Simulation summary

## amorphous HfO2 with 6.7 OH per nm², reaction Hf(NO3)4 → Hf(NO3)3* + NO3* at a full inhibitor layer of acetic acid (bound by AcOH + OH* → C2H3O2* + H2O; 6.7 per nm²), less one molecule per cell,, 1.19 nm² cell, gas at 10 Pa
transition-state theory on rev-vdW-DF2//r2SCAN+rVV10 results
remark: not checked against measurements; an unconfirmed saddle; one patch of a glass that a learned potential made; the product can fall back, so it assumes a further step that takes 1 s; with estimated vibrations
log₁₀ of the net reaction rate per surface site (s⁻¹) at 150 °C, side reactions ignored: -17.7
log₁₀ of the net reaction rate per surface site (s⁻¹) at 250 °C, side reactions ignored: -17.4
log₁₀ of the net reaction rate per surface site (s⁻¹) at 350 °C, side reactions ignored: -17.2